First-principles data

Compound; Space group; Case; Theory; Density of states within about 0.4 eV of the Fermi level [states/eV per atom]
HfNbPd; P4/nmm; -; rMS-RPBEl; 0.761
Al3N2As; P3m1; lattice fixed to that of Ga3N2As; r2SCAN-L; 0.097
Sn2GePb9; P3m1; -; HISS; 0.215
Ga3PNSb; Cm; -; mBEEF; 0.136
Ni2CuAl; Fmmm; -; r2SCAN; 0.372
BaIr2O6; P-31m; -; PBEsol+SOC; 0.450